At the G0W0@ωB97X-D3(BJ)//ωB97X-D3(BJ) level, gaseous AsH2(NiPr2) (name: (diisopropylamino)arsine) (remark: not checked against measurements) shows an IE of occupied level 16, numbered from the top with degenerate levels merged of 20.3 eV, an IE of occupied level 17, numbered from the top with degenerate levels merged of 22.3 eV, an IE of occupied level 18, numbered from the top with degenerate levels merged of 23.4 eV, an IE of occupied level 19, numbered from the top with degenerate levels merged of 24.9 eV and an IE of occupied level 20, numbered from the top with degenerate levels merged of 27.7 eV.